First-principles data

ZnK2Rb2P2 (#160)
functional: LDA
remark: doubtful: it includes the strain energy of another functional's geometry
energy relative to the composition-weighted average of K4ZnP2 and Rb4ZnP2 in their R-3m forms: 5.959 meV per atom